Computed values

At the RPBE//r2SCAN+rVV10 level, the reaction Al* + 3 F* + en(g) → Al vacancy + AlF3(en)(g) (en = ethylenediamine) at a top Al atom (originally bonded to 5 F) on α-AlF3(01-12) at its fivefold-coordinated site (1.92 nm² surface cell) (remark: not checked against measurements) shows an overall energy of reaction per atom etched of 1.70 eV.